With vdW-DF-cx, we obtain for CdSe3Te2Zn4 (Imm2) (remark: doubtful: it includes the strain energy of another functional's geometry) a formation enthalpy of -0.50 eV per atom.